At the r2SCAN+rVV10 shifted to the HSE06 gap level, galena (lead monosulfide) shows a coefficient of direct absorption for 589 nm light of 12 per μm and an ideal solar conversion efficiency of a 0.5 micron thick PV cell without phonon-assisted absorption of 23.3 %.
According to r2SCAN shifted to the HSE06 gap, K4ZnPu3O12 in Im-3m has a coefficient of direct absorption for 589 nm light of 7.0 per μm and an ideal solar conversion efficiency of a 0.5 micron thick PV cell without phonon-assisted absorption of 20.4 %.
According to r2SCAN shifted to the HSE06 gap, intermetallic LiScNiPb in F-43m has a coefficient of direct absorption for 589 nm light of 56 per μm and an ideal solar conversion efficiency of a 0.5 micron thick PV cell without phonon-assisted absorption of 9.5 %.
At the r2SCAN shifted to the HSE06 gap level, intermetallic LiTiCoSn in F-43m shows a coefficient of direct absorption for 589 nm light of 98 per μm and an ideal solar conversion efficiency of a 0.5 micron thick PV cell without phonon-assisted absorption of 16.1 %.
At the r2SCAN shifted to the HSE06 gap + spin-orbit coupling level, AuSbF6 in Fm-3m shows a coefficient of direct absorption for 589 nm light of 2.3 per μm and an ideal solar conversion efficiency of a 0.5 micron thick PV cell without phonon-assisted absorption of 23.3 %.
At the r2SCAN shifted to the HSE06 gap level, Heusler V3Al shows a coefficient of direct absorption for 589 nm light of 84 per μm and an ideal solar conversion efficiency of a 0.5 micron thick PV cell without phonon-assisted absorption of 28.9 %.
According to r2SCAN shifted to the HSE06 gap, ZrNiGe half-Heusler has a coefficient of direct absorption for 589 nm light of 46 per μm and an ideal solar conversion efficiency of a 0.5 micron thick PV cell without phonon-assisted absorption of 15.2 %.
According to r2SCAN shifted to the HSE06 gap, the strontium gallium osmium oxide Sr2GaOsO6 in Fm-3m has a coefficient of direct absorption for 589 nm light of 0.00 per μm and an ideal solar conversion efficiency of a 0.5 micron thick PV cell without phonon-assisted absorption of 5.9 %.
According to r2SCAN shifted to the HSE06 gap, intermetallic HfVRhAl in F-43m has a coefficient of direct absorption for 589 nm light of 9.6 per μm and an ideal solar conversion efficiency of a 0.5 micron thick PV cell without phonon-assisted absorption of 26.6 %.
At the r2SCAN shifted to the HSE06 gap + spin-orbit coupling level, cubic CsPbBr3 in Pm-3m shows a coefficient of direct absorption for 589 nm light of 6.1 per μm and an ideal solar conversion efficiency of a 0.5 micron thick PV cell without phonon-assisted absorption of 23.7 %.
According to r2SCAN shifted to the HSE06 gap, zinc-blende copper monochloride has a coefficient of direct absorption for 589 nm light of 0.00 per μm and an ideal solar conversion efficiency of a 0.5 micron thick PV cell without phonon-assisted absorption of 13.7 %.
According to r2SCAN shifted to the HSE06 gap, rock-salt holmium(III) nitride has a coefficient of direct absorption for 589 nm light of 20 per μm and an ideal solar conversion efficiency of a 0.5 micron thick PV cell without phonon-assisted absorption of 18.9 %.
At the r2SCAN+rVV10 shifted to the HSE06 gap level, the cesium silver titanium selenide CsAg3TiSe4 in P-43m shows a coefficient of direct absorption for 589 nm light of 0.00 per μm and an ideal solar conversion efficiency of a 0.5 micron thick PV cell without phonon-assisted absorption of 3.6 %.
At the r2SCAN+rVV10 shifted to the HSE06 gap level, the thallium silver titanium telluride TlAg3TiTe4 in P-43m shows a coefficient of direct absorption for 589 nm light of 0.00 per μm and an ideal solar conversion efficiency of a 0.5 micron thick PV cell without phonon-assisted absorption of 15.3 %.
At the r2SCAN+rVV10 shifted to the HSE06 gap level, Cs2NaYbBr6 double perovskite shows a coefficient of direct absorption for 589 nm light of 0.00 per μm and an ideal solar conversion efficiency of a 0.5 micron thick PV cell without phonon-assisted absorption of 9.6 %.
At the r2SCAN shifted to the HSE06 gap level, half-Heusler LiMgP in F-43m shows a coefficient of direct absorption for 589 nm light of 0.00 per μm and an ideal solar conversion efficiency of a 0.5 micron thick PV cell without phonon-assisted absorption of 1.2 %.